Calculated properties

Compound  Symmetry  System  Functional  Result
SnGe2STe2  Cm  (010) surface, 8.4 Å film  HSE06@PBE  theoretical bandgap 1.22 eV
Ga3Al2InN6  P31m  -  SevenNet-0+D3(BJ) (machine-learned potential)  isotropic shear modulus μ (Hill approximation) 89.94 GPa; E_Hill 231.9 GPa; highest phonon frequency at q = 0 for the cell used in the calculation 730.5 cm^-1; ΔH_mix relative to GaAlN₂ (P3m1) and GaInN₂ (P3m1) -19.62 meV atom⁻¹; Poisson's ratio (Voigt–Reuss–Hill average) 0.289; empirical Vickers hardness estimate 13.58 GPa